Calculated properties

Formula	Symmetry	Case	Method	Result	lab value
tetragonal CO2	P42/mnm	4 GPa	G0W0+BSE	binding energy E_b of the lowest-energy direct exciton 4.259 eV; 589 nm refractive index with excitonic contributions included 1.572	CO2 (cubic) at ambient pressure: refractive index 1.4 (at 589 nm, solid CO2)
S	C2/c	+3% shear strain between [010] and [001]	HSE06+BSE	binding energy E_b of the lowest-energy direct exciton 0.669 eV; optical gap (lowest bright exciton) 2.466 eV	-
tetragonal ZnF2	I4/mmm	lattice parameters set to FeF2 values	HSE06+BSE	binding energy E_b of the lowest-energy direct exciton 0.921 eV; 589 nm refractive index with excitonic contributions included 1.634	unstrained ZnF2 (rutile, P42/mnm): refractive index 1.497 (single crystal)
triclinic C6F8O4	P-1	3 GPa	HSE06+BSE	binding energy E_b of the lowest-energy direct exciton 3.567 eV; optical gap (lowest bright exciton) 3.203 eV	-